With rev-vdW-DF2, we obtain for Ba2Au3Zn4Sn (C222) a density of states within about 0.4 eV of the Fermi energy of 0.504 states/eV per atom.

Calculations on a substitutional As impurity at the S site (As_{S}) (site 2 of 2) in Hf₂TaS₄Se₂ (P-3m1) (1 of 16 replaced) with vdW-DF-C09 yield a density of states within about 0.4 eV of the Fermi energy of 0.283 states/eV per atom.

With LDA, we obtain for a neutral missing Ca atom (v_{Ca}) (3-fold site) in Ca₃Ir₂B (C2/c) (24 atoms/cell) a density of states within about 0.4 eV of the Fermi energy of 0.402 states/eV per atom.

Calculations on Ag substituting for Pd (site 3 of 3) in Pd5In6 (C2/m) (1 in 15) with HSE06 yield a density of states within about 0.4 eV of the Fermi energy of 0.263 states/eV per atom.

With GFN1-xTB (tight binding), we obtain for a substitutional Sb impurity at the Ta site (Sb_{Ta}) in TaSi₄C₅ (P3m1) (1 of 4 replaced) a density of states within about 0.4 eV of the Fermi energy of 0.192 states/eV per atom.

With PBEsol, we obtain for a substitutional Pd impurity at the Cu site (Pd_{Cu}) (next to 6 Co and 6 Cu) in Co₃Cu₅ (R-3m) (Pd doping level: 20%) a density of states within about 0.4 eV of the Fermi energy of 0.874 states/eV per atom, a degree of spin polarisation around EF of -60.31 %, a total spin moment ms of the cell of 5.372 μ_B and a largest local spin magnetic moment μ_spin of 1.774 μ_B.

With optPBE-vdW, we obtain for a neutral missing Si atom (v_{Si}) (site 3 of 3) in Mn₃Fe₈Si₅ (Pm-3m) (32 atoms/cell) a density of states within about 0.4 eV of the Fermi energy of 0.684 states/eV per atom, a degree of spin polarisation around EF of 66.01 %, a total spin moment ms of the cell of 14.02 μ_B and a largest local spin magnetic moment μ_spin of 2.347 μ_B.

Calculations on a substitutional O impurity at the N site (O_{N}) (site 1 of 3) in HfZrCN (P3m1) (1 of 9 replaced) with PBEsol yield a density of states within about 0.4 eV of the Fermi energy of 0.240 states/eV per atom.

With r2SCAN, we obtain for a substitutional Ga impurity at the Al site (Ga_{Al}) in MgZr₆Al (P4/mmm) (1 of 4 replaced) a density of states within about 0.4 eV of the Fermi energy of 0.883 states/eV per atom.

With MS0, we obtain for Sc₄BiTe₃ (I4/mmm) a density of states within about 0.4 eV of the Fermi energy of 0.672 states/eV per atom.

With WC, we obtain for a substitutional Ag impurity at the In site (Ag_{In}) in B2 RhIn (1 of 16 replaced) a density of states within about 0.4 eV of the Fermi energy of 0.434 states/eV per atom.

With PBEsol, we obtain for a substitutional Sb impurity at the Cr site (Sb_{Cr}) (9-fold site) in Cr₅B₂P (Fmmm) (1 of 20 replaced) a density of states within about 0.4 eV of the Fermi energy of 0.986 states/eV per atom.